DFT results

| Crystal | Case | Functional | Remark | Lower limit of log10(uptake rate on TaN(100) / uptake rate on SiO₂) at 250 °C | Lower limit of log10(uptake rate on TaN(100) / uptake rate on SiO₂) at 400 °C | Lower limit of log10(uptake rate on TaN(100) / uptake rate on SiO₂) at 550 °C | Upper bound of the log10 uptake-rate ratio of TaN(100) to SiO₂ at 250 °C | Upper bound of the log10 uptake-rate ratio of TaN(100) to SiO₂ at 400 °C | Upper bound of the log10 uptake-rate ratio of TaN(100) to SiO₂ at 550 °C |
|---|---|---|---|---|---|---|---|---|---|
| bare cubic TaN(100), distorted versus amorphous SiO2 with 4.1 OH per nm² | initial uptake of MoO2Br2 with no inhibitor, precursor partial pressure 10 Pa | transition-state theory on rev-vdW-DF2//r2SCAN+rVV10 (no better than guessing on published processes) | this method missed its lab check on sticking probabilities; first steps on ideal surfaces, not a film's selectivity; one patch of a glass that a learned potential made; the limits are for a further step that takes 1 s or no time; the slab has a lower form; this approach missed its lab check on selectivity; uptake on TaN(100) may be too high | 3.4 | 3.8 | 4.0 | 6.5 | 6.2 | 6.0 |